Computed values

| Formula | Symmetry | Method | Result |
|---|---|---|---|
| β-pearl ash | - | r2SCAN | mean Bader charge (K) 0.87 e; mean Bader charge (C) 2.31 e; mean Bader charge (O) -1.35 e |
| C14H16Cu2I2N2S | P-1 | r²SCAN+rVV10 | mean Bader charge (N) -1.32 e; mean Bader charge (H) 0.06 e; mean Bader charge (Cu) 0.47 e; mean Bader charge (C) 0.12 e; mean Bader charge (S) 0.01 e; mean Bader charge (I) -0.51 e |